(110) MnPd4Al5 surface (space group P4/mmm), 6.4 Å film; DFT-r2SCAN; mean distance to the nearest neighbour: 2.587 Å; distance between the film's outermost nuclei: 4.545 Å; shortest distance between two atoms: 2.552 Å
mitrofanovite Pt3Te4 (space group R-3m), Re incorporated on the Pt sublattice (next to 3 Pt and 3 Te), 1 in 12; AM05 (remark: doubtful: it includes the strain energy of another functional's geometry); substitution energy: 2.39 eV
Hf2Mo3Ge4 (space group P21/c); r2SCAN+D3(BJ); volume: 16.2 Å³ per atom
Mn5CuGe2 (space group Amm2); DFT-PBEsol; formation energy: -0.03 eV per atom